First-principles data

Q: What does BLYP+D3 give for a sheet of kermesite (Sb2OS2) in P-1 (1 layer)?
A: The directionally averaged hole effective mass (harmonic mean) is 2.459 m₀.

Task: estimate the revTPSS result for RaCaScSbO6 in F-43m (remark: doubtful).
Answer: directionally averaged hole effective mass (harmonic mean) 1.212 m₀

Task: estimate the PBEsol result for ordered SrMo₀.₅W₀.₅O₄ in I-4m2, #119 (remark: doubtful).
Answer: directionally averaged hole effective mass (harmonic mean) 7.976 m₀

Q: What does r2SCAN give for ordered InTe₀.₅S₂.₅ in P1, #1 (remark: doubtful)?
A: The directionally averaged hole effective mass (harmonic mean) is 2.902 m₀.

Q: What does vdW-DF-cx give for BaAgAuF₁₂ in Pmm2, #25 (remark: doubtful: the gap is so narrow that the bands may be inverted)?
A: The directionally averaged hole effective mass (harmonic mean) is 4.525 m₀.

Task: estimate the r2SCAN result for Rb₂PoCl₆ in I4/m, #87 (remark: doubtful).
Answer: directionally averaged hole effective mass (harmonic mean) 2.333 m₀

Task: estimate the PBEsol result for Cu₃Sc₃SiSe₈ in P-4, #81 (remark: doubtful).
Answer: directionally averaged hole effective mass (harmonic mean) 2.342 m₀

Q: What does HSE06 give for CuInTeS in P1, #1?
A: The directionally averaged hole effective mass (harmonic mean) is 0.278 m₀.

Q: What does r2SCAN give for MgLa₂SiO₆ in I4/m, #87?
A: The directionally averaged hole effective mass (harmonic mean) is 1.519 m₀.

Task: estimate the r2SCAN result for KYSiSe₃S in P2₁, #4 (remark: doubtful).
Answer: directionally averaged hole effective mass (harmonic mean) 0.870 m₀

Task: estimate the GLLB-SC result for ScTlGeCl6 in P312.
Answer: directionally averaged hole effective mass (harmonic mean) 3.503 m₀

Q: What does PBEsol give for Ba₂Cd₂SeS₃O₁₆ in P1, #1 (remark: doubtful)?
A: The directionally averaged hole effective mass (harmonic mean) is 3.339 m₀.